First-principles data

formula; space group; method; remark; energy of mixing from In3ScO6 and La3ScO6 in the R-3 structure [meV/atom]
La5InSc2O12; P1; r²SCAN; -; 23.32
rhombohedral Sc2In3La3O12; #146; r2SCAN50; doubtful: it includes the strain energy of another functional's geometry; 56.08